Q: What does DFT (PBE) give for a 2D sheet of AlN (aluminum nitride) (in-plane strain: -1.6%, biaxial)?
A: The ⟨d$_{NN}$⟩ is 1.781 Å, the vertical distance between the top and bottom atoms is 0.000 Å, the minimum first-shell distance around Al is 1.781 Å and the d$_{max}$ from Al to its first coordination shell is 1.781 Å.

Q: What does r2SCAN meta-GGA give for MgZn2-type ThMn$_2$ (under +1.5% shear between [0001] and [1$\bar{1}$00])?
A: The ⟨d$_{NN}$⟩ is 2.882 Å, the minimum first-shell distance around Mn is 2.685 Å and the d$_{max}$ from Mn to its first coordination shell is 3.309 Å.

Task: estimate the DFT (PBE) result for Cs2NaAuCl6 (space group I4/mmm) (+2.4% biaxial strain in the (110) plane, other dimensions held).
Answer: ⟨d$_{NN}$⟩ 2.709 Å, minimum first-shell distance around Cl 2.334 Å and d$_{max}$ from Cl to its first coordination shell 2.622 Å

Task: estimate the DFT (PBEsol) result for LaH$_3$O$_3$ (space group P6$_3$) (cell parameters taken from YH$_3$O$_3$).
Answer: ⟨d$_{NN}$⟩ 1.195 Å and ⟨d⟩ from the La site to its 12 NNs 2.491 Å